Calculations on TiSi2 (Fddd) (C54 structure, axes b < a < c, in compression along [100], other stresses relaxed) with r2SCAN meta-GGA yield a distance between the Si-Si neighbours that the load stretches most (at 0% compressive strain) of 2.519 Å, a distance between the Si-Si neighbours that the load stretches most (at 0.8% compressive strain) of 2.518 Å, a distance between the Si-Si neighbours that the load stretches most (at 2% compressive strain) of 2.518 Å, a distance between the Si-Si neighbours that the load stretches most (at 4% compressive strain) of 2.519 Å, a distance between the Si-Si neighbours that the load stretches most (at 6% compressive strain) of 2.519 Å and a distance between the Si-Si neighbours that the load stretches most (at 8% compressive strain) of 2.519 Å.
Calculations on niobium disilicide (No. 180) (C40 structure, in shear on (0001) along [01-10], other stresses relaxed) with r2SCAN meta-GGA yield a distance between the Si-Si neighbours that the load stretches most (at 17.5% shear strain) of 2.704 Å, a distance between the Si-Si neighbours that the load stretches most (at 19.7% shear strain) of 2.727 Å, a distance between the Si-Si neighbours that the load stretches most (at 20.4% shear strain) of 2.759 Å, a distance between the Si-Si neighbours that the load stretches most (at 21% shear strain) of 2.782 Å, a distance between the Si-Si neighbours that the load stretches most (at 21.4% shear strain) of 2.825 Å and a distance between the Si-Si neighbours that the load stretches most (at 21.9% shear strain) of 2.834 Å.